At the PBE level, Al2GaInN4 (P3m1) (uniaxial strain ∥ [0001]: +1%) (remark: doubtful) shows a ⟨ε_∞⟩ of 5.912 and a zero-frequency electronic refractive index (directional average) of 2.431.
In the lab, unstrained GaP (zincblende, F-43m) shows an electronic permittivity of 9.07 (300 K). According to PBE, wurtzite gallium(III) phosphide (P63mc) (uniaxial strain ∥ [11-20]: -1.2%) (remark: doubtful) has a ⟨ε_∞⟩ of 10.29.
As measured, AgBr (Fm-3m) has an electronic permittivity of 4.6. At the PBE+D3(BJ) level, AgBr (F-43m) (remark: doubtful) shows a ⟨ε_∞⟩ of 4.409.
According to PBE, ordered Cd0.75Zn0.25Se (P-43m) (same cell size and shape as Cd3ZnS4) (remark: doubtful) has a ⟨ε_∞⟩ of 7.579 and a zero-frequency electronic refractive index (directional average) of 2.753.
According to PBE, caesium silver indium chloride double perovskite (Fm-3m) (at p = 2 GPa) (remark: doubtful) has a ⟨ε_∞⟩ of 3.824 and a zero-frequency electronic refractive index (directional average) of 1.956.
At the PBEsol level, ordered Mg0.25Zn0.75O (Pmm2) (under biaxial strain of -3% in the (001) plane) (remark: doubtful) shows a ⟨ε_∞⟩ of 4.477 and a zero-frequency electronic refractive index (directional average) of 2.116.
Measurements on SiC (α (4H or 6H)) find a size of the birefringence of 0.043 (single crystal, at 589 nm). Measurements on SiC (α) find an electronic permittivity of 6.7 (from n squared). Measurements on SiC (α, wurtzite, P63mc) find a refractive index of 2.7 (at 420 nm, close to bandgap wavelength). At the PBE+D3 level, SiC (P3m1) shows a ⟨ε_∞⟩ of 7.059, a zero-frequency electronic refractive index (directional average) of 2.657 and a double refraction (n_e − n_o) of 0.039.
At the PBEsol level, ZnCa2N2 (I4/mmm) (remark: doubtful) shows a ⟨ε_∞⟩ of 6.447 and a zero-frequency electronic refractive index (directional average) of 2.539.
At the r2SCAN level, ordered Mg0.5Zn0.5O (R-3m) (under biaxial strain of -4.5% in the (0001) plane) shows a ⟨ε_∞⟩ of 3.643.
As measured, unstrained SiO2 (amorphous) has an electronic permittivity of 2.13 (293 K, square of refractive index). According to PBEsol, stishovite (silicon dioxide) (P42/mnm) (+1.5% shear, axes [110] and [001]) has a ⟨ε_∞⟩ of 3.467.
As measured, NaI (Fm-3m) has an electronic permittivity of 3 (rock-salt) and a refractive index of 1.7745 (at 589 nm, 298 K). At the PBE level, NaI (Fm-3m) shows a ⟨ε_∞⟩ of 3.342, a zero-frequency electronic refractive index (directional average) of 1.828 and a double refraction (n_e − n_o) of 0.000.
According to PBEsol, lithium bismuthate (R3c) (remark: doubtful) has a ⟨ε_∞⟩ of 6.779 and a zero-frequency electronic refractive index (directional average) of 2.604.
According to r2SCAN, YGa2InN4 (P3m1) (remark: doubtful) has a ⟨ε_∞⟩ of 6.442.
According to r2SCAN+D3(BJ), NbK3O8 (I-42m) has a ⟨ε_∞⟩ of 2.664, a zero-frequency electronic refractive index (directional average) of 1.632 and a double refraction (n_e − n_o) of 0.005.
According to LDA, vacancy-ordered double perovskite potassium bromoplatinate (under biaxial strain of -1.5% in the (001) plane) (remark: doubtful) has a ⟨ε_∞⟩ of 5.124 and a zero-frequency electronic refractive index (directional average) of 2.264.
At the PBEsol level, HfZr3S8 (P-43m) (remark: doubtful) shows a ⟨ε_∞⟩ of 14.05 and a zero-frequency electronic refractive index (directional average) of 3.748.
Experiment gives AlSb (F-43m) an electronic permittivity of 10.2 (optical dielectric constant) and a refractive index of 3.2 (cubic, at 5000 nm). According to PBE, AlSb (F-43m) (remark: doubtful) has a ⟨ε_∞⟩ of 12.08 and a zero-frequency electronic refractive index (directional average) of 3.476.
According to PBE, Zn2MgS2Te (Imm2) (remark: doubtful) has a ⟨ε_∞⟩ of 6.150 and a zero-frequency electronic refractive index (directional average) of 2.480.
At the PBE level, GeZrO4 (P-4m2) (remark: doubtful) shows a ⟨ε_∞⟩ of 6.121 and a zero-frequency electronic refractive index (directional average) of 2.474.
As measured, unstrained TlBr (cubic, Pm-3m) has a refractive index of 2.418 (at 589 nm). As measured, unstrained TlBr (phase not stated) has an electronic permittivity of 5.64 (at 5 K or lower). According to PBEsol, TlBr (Pm-3m) (on the lattice of TlCl) (remark: doubtful) has a ⟨ε_∞⟩ of 7.810 and a zero-frequency electronic refractive index (directional average) of 2.795.
According to r2SCAN+D3(BJ), MgSc2GeO6 (P21/c) (at 5 GPa) has a ⟨ε_∞⟩ of 4.220 and a zero-frequency electronic refractive index (directional average) of 2.054.
Experiment gives unstrained GaN (wurtzite, P63mc) an electronic permittivity of 5.35 (high-frequency) and a refractive index of 2.5 (298 K, near band gap energy). At the PBEsol+D3(BJ) level, wurtzite GaN (P63mc) (+1.5% biaxial strain in the (0001) plane) shows a ⟨ε_∞⟩ of 6.022 and a zero-frequency electronic refractive index (directional average) of 2.454.
In experiments on unstrained CaFCl (rorisite, P4/nmm), the refractive index is 1.668 (at 589 nm, in the basal plane). At the LDA level, PbFCl-type CaFCl (under biaxial strain of +3.6% in the (100) plane) shows a ⟨ε_∞⟩ of 3.042 and a zero-frequency electronic refractive index (directional average) of 1.744.
According to PBE, Sn2ZrBa3O9 (P4/mmm) (+2.4% (001) biaxial strain, out-of-plane dimension fixed) (remark: doubtful) has a ⟨ε_∞⟩ of 5.094 and a zero-frequency electronic refractive index (directional average) of 2.257.
According to PBE+D3(BJ), AlBNP (P-6m2) (under biaxial strain of -2.4% in the (0001) plane) (remark: doubtful) has a ⟨ε_∞⟩ of 11.64.
Experimentally, GaSe (P63/mmc) has an electronic permittivity of 5.76 (hexagonal, along c). Experimentally, GaSe (phase not stated) has a refractive index of 3 (at 514 nm). At the PBE+D3(BJ) level, beta-GaSe (P63/mmc) (remark: doubtful) shows a ⟨ε_∞⟩ of 7.901 and a zero-frequency electronic refractive index (directional average) of 2.811.
In experiments on MgSe (Fm-3m), the electronic permittivity is 5.95 (rock-salt) and the refractive index is 2.44 (rock salt, at 589 nm). According to PBE, rock-salt magnesium selenide (Fm-3m) has a ⟨ε_∞⟩ of 6.618, a zero-frequency electronic refractive index (directional average) of 2.572 and a double refraction (n_e − n_o) of 0.000.
According to PBEsol, Al3As2Sb (Imm2) ([100] axis strained by +2.4%, remaining dimensions unchanged) (remark: doubtful) has a ⟨ε_∞⟩ of 10.82.
According to PBEsol, Al2PAs (R3m) (+4.5% biaxial strain in the (0001) plane) (remark: doubtful) has a ⟨ε_∞⟩ of 9.371.
According to PBEsol, tetragonal AuCsCl3 perovskite (I4/mmm) (uniaxial strain ∥ [001]: +0.8%) (remark: doubtful) has a ⟨ε_∞⟩ of 12.44 and a zero-frequency electronic refractive index (directional average) of 3.528.
According to PBEsol, ordered In0.5Al0.5N (P3m1) (uniaxial strain ∥ [0001]: +1.5%) (remark: doubtful) has a ⟨ε_∞⟩ of 6.652.
At the r2SCAN level, ZnAl6SiN8 (Pm) shows a ⟨ε_∞⟩ of 4.417.